At the HLE17 level, CdAg2GeS3Se in Cm shows a calculated Eg of 1.21 eV.
At the PBEsol+SOC level, AlIrCoTi in P4_222 shows a calculated Eg of 0.00 eV.